Q: What does PBEsol give for InAl₆P₇ (space group No. 160) (ε_[112̄0] = -1%, uniaxial)?
A: The calculated band gap is 0.8 eV.

Q: What does HISS give for AgSb₂Br₁₂ (space group No. 2)?
A: The calculated band gap is 0.0 eV.

Q: What does HSE06 give for Na₂TlInBr₄ (space group No. 10) (P2/m chemical order, 46% hetero-pairs)?
A: The calculated band gap is 3.2 eV.

Q: What does DD-r2SCANH give for GaSnO₃ (space group No. 162)?
A: The calculated band gap is 3.7 eV.

Q: What does r2SCAN+rVV10 give for Mg₄SnS₃Te₂ (space group No. 160)?
A: The calculated band gap is 0.9 eV.

Task: estimate the HSEsol result for Au₂GaGe₂ (space group No. 36).
Answer: calculated band gap 0.0 eV

Task: estimate the HSE06 result for CoPdNi₂Si₄ (space group No. 6) (ε_biax = +1.5% in the (001) plane).
Answer: calculated band gap 0.0 eV

Task: estimate the HSE06 result for CuIn₃Sb₂Se₂ (space group No. 115) (with the lattice vectors of CuIn₃Sb₂Te₂).
Answer: calculated band gap 0.0 eV